Simulation summary

gas-phase dissociation ZnMe2(NHMe2) → ZnMe2 + HNMe2
functional: r2SCAN-D4//ωB97X-D3(BJ)
remark: not checked against measurements
BDE at 0 K: 0.41 eV

gas-phase dissociation AcOtBu → (CH3)3COCO + CH3, parent molecule: tert-butyl acetate
functional: B2GP-PLYP-D3(BJ)//ωB97X-D3(BJ)
remark: not checked against measurements
BDE at 0 K: 3.83 eV

unimolecular decomposition of HfCl3I(g) to HfCl3(g) and I(g)
functional: PBE0-D3(BJ)//ωB97X-D3(BJ)
remark: not checked against measurements
BDE at 0 K: 3.70 eV

gas-phase dissociation OMCTS → C8H23O4Si4 (SMILES [CH2][Si]1(C)O[Si](C)(C)O[Si](C)(C)O[Si](C)(C)O1) + H, parent molecule: octamethylcyclotetrasiloxane
functional: ωB97M-V//ωB97X-D3(BJ)
remark: not checked against measurements
BDE at 0 K: 4.34 eV

reaction SO2(OH)(g) → SO2(g) + OH(g)
functional: B2GP-PLYP-D3(BJ)//ωB97X-D3(BJ)
remark: not checked against measurements
BDE at 0 K: 1.08 eV

unimolecular decomposition of SbCl2I(g) to SbCl2(g) and I(g)
functional: B2GP-PLYP-D3(BJ)//ωB97X-D3(BJ)
remark: not checked against measurements
BDE at 0 K: 2.17 eV

reaction LaCl2(SH)(g) → LaCl2(g) + SH(g)
functional: B2GP-PLYP-D3(BJ)//ωB97X-D3(BJ)
remark: not checked against measurements
BDE at 0 K: 3.94 eV

the gas-phase dissociation CH2C≡CH → CH2C + CH, parent molecule: propargyl radical
functional: PBE0-D3(BJ)//ωB97X-D3(BJ)
remark: not checked against measurements
BDE at 0 K: 7.13 eV

unimolecular decomposition of SnCl4(OH2)(g) to SnCl3(OH2)(g) and Cl(g)
functional: r2SCAN-D4//ωB97X-D3(BJ)
remark: not checked against measurements
BDE at 0 K: 3.38 eV

gas-phase dissociation GaH2(NHtBu) → GaH(NHtBu) + H
functional: B2GP-PLYP-D3(BJ)//ωB97X-D3(BJ)
remark: not checked against measurements
BDE at 0 K: 3.39 eV

gas-phase dissociation ZrCpMe2 → ZrCpMe + CH3
functional: ωB97M-V//ωB97X-D3(BJ)
remark: not checked against measurements
BDE at 0 K: 3.06 eV

the gas-phase dissociation TiCl3I → TiCl3 + I
functional: ωB97M-V//ωB97X-D3(BJ)
remark: not checked against measurements; unsure, as CCSD(T) disagrees
BDE at 0 K: 2.02 eV

gas-phase dissociation Hf(SiMe3)Cl3 → Hf(SiMe3)Cl2 + Cl
functional: ωB97M-V//ωB97X-D3(BJ)
remark: not checked against measurements
BDE at 0 K: 5.54 eV

the gas-phase dissociation TiMe2 → TiMe + CH3
functional: CCSD(T)//ωB97X-D3(BJ)
remark: not checked against measurements
BDE at 0 K: 2.81 eV

gas-phase dissociation nPrSH → CH3CH2CHSH + H, parent molecule: 1-propanethiol
functional: PBE0-D3(BJ)//ωB97X-D3(BJ)
remark: not checked against measurements
BDE at 0 K: 3.80 eV

gas-phase dissociation GaH2(NMe3) → GaH(NMe3) + H
functional: ωB97M-V//ωB97X-D3(BJ)
remark: not checked against measurements
BDE at 0 K: 1.95 eV

the gas-phase dissociation GaMe(NH2)2 → GaMe(NH2) + NH2
functional: PBE0-D3(BJ)//ωB97X-D3(BJ)
remark: not checked against measurements
BDE at 0 K: 3.74 eV

gas-phase dissociation SiH(NHtBu) → SiH + NHtBu
functional: B2GP-PLYP-D3(BJ)//ωB97X-D3(BJ)
remark: not checked against measurements
BDE at 0 K: 4.32 eV

the gas-phase dissociation GaBr3(CO) → GaBr3 + CO
functional: CCSD(T)//ωB97X-D3(BJ)
remark: not checked against measurements
BDE at 0 K: 0.25 eV

gas-phase dissociation SnHEt3 → SnEt3 + H
functional: PBE0-D3(BJ)//ωB97X-D3(BJ)
remark: not checked against measurements
BDE at 0 K: 3.08 eV

unimolecular decomposition of TiCl2I(g) to TiClI(g) and Cl(g)
functional: PBE0-D3(BJ)//ωB97X-D3(BJ)
remark: not checked against measurements
BDE at 0 K: 4.40 eV

gas-phase dissociation PdMe → Pd + CH3
functional: PBE0-D3(BJ)//ωB97X-D3(BJ)
remark: not checked against measurements
BDE at 0 K: 1.90 eV

the gas-phase dissociation AlMe(SiH3) → AlMe + SiH3
functional: r2SCAN-D4//ωB97X-D3(BJ)
remark: not checked against measurements
BDE at 0 K: 1.63 eV

unimolecular decomposition of HfCl3(OAc)(g) to HfCl2(OAc)(g) and Cl(g)
functional: ωB97M-V//ωB97X-D3(BJ)
remark: not checked against measurements
BDE at 0 K: 5.21 eV

unimolecular decomposition of AlBrI(g) to AlI(g) and Br(g)
functional: r2SCAN-D4//ωB97X-D3(BJ)
remark: not checked against measurements
BDE at 0 K: 2.77 eV

gas-phase dissociation Mo(iPrCp)2 → Mo(iPrCp) + iPrCp
functional: r2SCAN-D4//ωB97X-D3(BJ)
remark: not checked against measurements
BDE at 0 K: 5.20 eV

gas-phase dissociation RuCpCl → RuCl + Cp
functional: PBE0-D3(BJ)//ωB97X-D3(BJ)
remark: not checked against measurements
BDE at 0 K: 4.28 eV

gas-phase dissociation B(OiPr)3 → B(OiPr)2 + OiPr
functional: PBE0-D3(BJ)//ωB97X-D3(BJ)
remark: not checked against measurements
BDE at 0 K: 5.58 eV

the gas-phase dissociation NbOBr3 → NbBr3 + O
functional: B2GP-PLYP-D3(BJ)//ωB97X-D3(BJ)
remark: not checked against measurements
BDE at 0 K: 7.78 eV

the gas-phase dissociation Ru(CO)(PH3) → Ru(CO) + PH3
functional: B2GP-PLYP-D3(BJ)//ωB97X-D3(BJ)
remark: not checked against measurements; a ground state's spin is unsure
BDE at 0 K: 1.38 eV

gas-phase dissociation HfCl(NMe2)3 → HfCl(NMe2)2 + NMe2
functional: PBE0-D3(BJ)//ωB97X-D3(BJ)
remark: not checked against measurements
BDE at 0 K: 4.04 eV

gas-phase dissociation SiMe(CF3) → Si(CF3) + CH3
functional: PBE0-D3(BJ)//ωB97X-D3(BJ)
remark: not checked against measurements
BDE at 0 K: 3.19 eV